Computed values

formula & space group & case & method & remark & result \\
\hline
cubic dititanium carbide & - & neutral C vacancy (V$_{C}$), 24-atom cell, Ti-rich & PET-MAD-S 1.6 (machine-learned potential) & - & formation enthalpy 0.91 eV \\
Cs3H2F & I4/mmm & S substituting for F, 1 in 5 & r2SCAN meta-GGA & - & calculated widest band gap in the vicinity of the Fermi level 3.043 eV; calculated energy of the lowest unoccupied state relative to the highest occupied state 0.000 eV \\
tetragonal YFe$_{2}$BSi & #107 & (100) slab, 3.7 Å film & HSE06 hybrid DFT & - & D(E) averaged from about 0.2 eV below to about 0.2 eV above E$_{F}$ 0.428 states/eV per atom; largest local spin magnetic moment μ$_{spin}$ 2.812 μB \\
hexagonal Ta$_{2}$CN & #187 & (11$\bar{2}$0) slab, 4.5 Å film & DFT-LDA & - & work function Φ 4.01 eV \\
orthorhombic ScAlTa$_{2}$O$_{8}$ (scandium aluminum tantalum oxide) & #65 & (010) slab, 10.1 Å film & r²SCAN+rVV10 & - & electron affinity χ 4.68 eV \\
kesterite copper zinc germanium sulfide & - & Ga incorporated on the Zn sublattice (Ga$_{Zn}$), 1 in 4 & r2SCAN meta-GGA & - & lattice constant a 5.335 Å; c-axis lattice parameter 10.54 Å; doped-site bond distance d$_{avg}$, averaged over the 4 nearest neighbours 2.310 Å; relative change in volume per atom 1.231 % \\
tetragonal Zr$_{2}$PdZn$_{2}$ intermetallic & #127 & (101) slab, 10.0 Å film & vdW-DF-C09 & doubtful: it includes the strain energy of another functional's geometry & surface formation energy 2.26 J m-2 \\
TaMoSiC3 & P3m1 & Ge substituting for C (next to 3 Mo and 1 Ta), 1 in 12 & DFT (PBEsol) & doubtful: the average over energy may be far from the value at the Fermi level itself, and can even change the other way & D(E) averaged from about 0.4 eV below to about 0.4 eV above E$_{F}$ 0.337 states/eV per atom \\